## In-Ga-Zn oxide (amorphous, 2:3:1 metal atomic ratio), O atom (bonded to 2 In and 1 Ga; 3.40 Å from the defect) at interstitial H (charge +1; as a hydroxyl; nearest metals Ga at 2.5 Å, Zn at 2.6 Å, Zn at 2.8 Å, In at 2.9 Å and In at 2.9 Å)
DFT-r2SCAN results
remark: such values missed their lab check; a learned potential made the glass
C_Q(¹⁷O): 5.60 MHz
quadrupolar asymmetry: 0.40

## In-Ga-Zn oxide (amorphous, 1:4:1 metal atomic ratio), O atom (bonded to 1 In, 1 Ga and 1 Zn; 2.71 Å from the defect) at an O vacancy holding one H (charge -1; as H on metal; the missing O was bonded to 2 Ga and 1 Zn; nearest metals Ga at 1.5 Å, Ga at 1.5 Å, Zn at 2.1 Å, Zn at 3.5 Å and Zn at 3.6 Å)
DFT-r2SCAN results
remark: such values missed their lab check; a learned potential made the glass; metals trap two of the electrons, and in HSE06 such forms are almost never as stable as charge +1
C_Q(¹⁷O): -5.13 MHz
quadrupolar asymmetry: 0.75

## a-InGaO (In:Ga = 1:1), O atom (bonded to 1 In and 2 Ga; 3.74 Å from the defect) at interstitial H (charge +1; as a hydroxyl; nearest metals In at 2.6 Å, In at 2.6 Å, In at 3.0 Å, In at 3.4 Å and In at 3.4 Å)
DFT-r2SCAN results
remark: such values missed their lab check; a learned potential made the glass
C_Q(¹⁷O): 5.08 MHz
quadrupolar asymmetry: 0.20

## In-Ga-Zn oxide (amorphous, 3:2:1 metal atomic ratio), O atom (bonded to 2 In, 1 Ga and 1 Zn; 3.63 Å from the defect) at an O vacancy (charge 0; the missing O was bonded to 1 In, 2 Ga and 1 Zn; nearest metals Ga at 1.8 Å, In at 1.8 Å, Zn at 2.5 Å, Ga at 2.5 Å and Ga at 3.5 Å)
DFT-r2SCAN results
remark: such values missed their lab check; a learned potential made the glass; the sign means little, as η is near 1
C_Q(¹⁷O): 2.36 MHz
quadrupolar asymmetry: 0.98